According to Boltzmann equation in r2SCAN+U, 12R-Ba4CeMn3O12 (remark: without scattering by spins) has a lattice thermal conductivity anisotropy κ_max/κ_min at 300 K (r2SCAN+U, BTE) of 1.04, a lowest directional κL at 300 K (r2SCAN+U, phonon BTE) of 2.80 W/mK and an orientation-averaged phonon thermal conductivity at T = 300 K from r²SCAN+U Boltzmann transport calculations of 2.88 W/mK.
At the Boltzmann equation in r2SCAN+U level, MnO6Sm2Ti (P21/c, No. 14) (remark: without scattering by spins) shows a lattice thermal conductivity anisotropy κ_max/κ_min at 300 K (r2SCAN+U, BTE) of 1.12, a lowest directional κL at 300 K (r2SCAN+U, phonon BTE) of 3.63 W/mK and a r2SCAN+U direction-averaged lattice thermal conductivity κL at 300 K of 3.80 W/mK.
According to Boltzmann equation in r2SCAN+U, VWO4 (C2/m) (remark: without scattering by spins) has a lattice thermal conductivity anisotropy κ_max/κ_min at 300 K (r2SCAN+U, BTE) of 1.55, a lowest directional κL at 300 K (r2SCAN+U, phonon BTE) of 6.61 W/mK and a r2SCAN+U direction-averaged lattice thermal conductivity κL at 300 K of 8.10 W/mK.
According to Boltzmann equation in r2SCAN+U, FeMn2O6Ta (R3, No. 146) (remark: without scattering by spins) has a lattice thermal conductivity anisotropy κ_max/κ_min at 300 K (r2SCAN+U, BTE) of 1.01, a lowest directional κL at 300 K (r2SCAN+U, phonon BTE) of 5.50 W/mK and a r2SCAN+U direction-averaged lattice thermal conductivity κL at 300 K of 5.55 W/mK.
At the Boltzmann equation in r2SCAN+U level, CdF6Ni2 (P-31m, No. 162) (remark: without scattering by spins) shows a lattice thermal conductivity anisotropy κ_max/κ_min at 300 K (r2SCAN+U, BTE) of 1.27, a lowest directional κL at 300 K (r2SCAN+U, phonon BTE) of 5.56 W/mK and an orientation-averaged phonon thermal conductivity at T = 300 K from r²SCAN+U Boltzmann transport calculations of 6.58 W/mK.
At the Boltzmann equation in r2SCAN+U level, Ni5O6 (C2/m, No. 12) (remark: without scattering by spins) shows a lattice thermal conductivity anisotropy κ_max/κ_min at 300 K (r2SCAN+U, BTE) of 1.02, a lowest directional κL at 300 K (r2SCAN+U, phonon BTE) of 11.83 W/mK and a r2SCAN+U direction-averaged lattice thermal conductivity κL at 300 K of 11.98 W/mK.
According to Boltzmann equation in r2SCAN+U, tetragonal spinel cupric chromite (remark: without scattering by spins) has a lattice thermal conductivity anisotropy κ_max/κ_min at 300 K (r2SCAN+U, BTE) of 1.13, a lowest directional κL at 300 K (r2SCAN+U, phonon BTE) of 6.04 W/mK and an orientation-averaged phonon thermal conductivity at T = 300 K from r²SCAN+U Boltzmann transport calculations of 6.56 W/mK.
At the Boltzmann equation in r2SCAN+U level, CaMnTi2O6 (P42mc) (remark: without scattering by spins) shows a lattice thermal conductivity anisotropy κ_max/κ_min at 300 K (r2SCAN+U, BTE) of 1.19, a lowest directional κL at 300 K (r2SCAN+U, phonon BTE) of 3.29 W/mK, an orientation-averaged phonon thermal conductivity at T = 300 K from r²SCAN+U Boltzmann transport calculations of 3.71 W/mK and an average κ_lat (r2SCAN+U, 300 K, grain size 50 nm) of 2.8 W/mK.